compound; space group; system; theory; remark; result
monoclinic Zr₄Ta₂Si₅; C2/m; -; DFT-PBEsol; -; "transverse speed of sound in a polycrystal 2.566 km/s; elastic Debye temperature 319.6 K"
In8GaSn6; R-3; -; DFT-r2SCAN; doubtful: it relaxed to a cell whose proportions differ from the given one's by over 8%; volume 27.5 Å³/atom
hexagonal YPd₂Sb; P6₃/mmc; -; DFT-r2SCAN; -; "lattice constant a 4.530 Å; lattice constant c 9.096 Å"
orthorhombic CdSnSCl₂; Cmcm; -; rVV10; -; "hole mass (harmonic mean over directions) 1.547 m_e; shear modulus (Hill average) 15.74 GPa; Young's modulus (Hill average) 41.24 GPa; Poisson's ratio (Hill average) 0.310"
monoclinic Ca₃Cu₂Al₇; C2/m; (100) face, 13.5 Å film; DFT-r2SCAN; -; work function 3.57 eV
tetragonal CsBr₂F; P4/mmm; -; DFT-PBEsol; -; volume 32.5 Å³/atom
orthorhombic BaCu₃O₄; Cmmm; Ag substituting for Cu (site 2 of 2), 1 in 12; DFT-HSE06; doubtful; "theoretical widest gap near the Fermi level 1.800 eV; theoretical gap between filled and empty levels 1.800 eV; net spin moment of the cell 3.999 μB; largest spin moment on one atom 0.652 μB"
Sc8CS4; R-3m; neutral Ar interstitial, 26-atom cell, from the pure elements; DFT-HSE06; doubtful: it includes the strain energy of another functional's geometry; defect formation energy 4.51 eV
hexagonal Hf₄SeS; P6̄m2; P substituting for S, 1 in 4; DFT-r2SCAN; -; "lattice constant a 3.422 Å; lattice constant c 11.96 Å; mean distance from the doped site to its 6 nearest neighbours 2.631 Å; change in volume per atom 0.529 %"
tetragonal TaNi₁₄Zn; P4/mmm; neutral antisite Ta on the Ni sublattice (site 2 of 5), 32-atom cell, from the pure elements; DFT-PBEsol; -; defect formation energy -1.17 eV
tetragonal YZnGa₃; I4mm; -; PET-OMAD-S (machine-learned potential); -; lowest optical phonon at the zone centre (negative if imaginary) 32.71 cm⁻¹
Zr6NbBi; Amm2; -; DFT-r2SCAN; -; energy of formation -0.06 eV/atom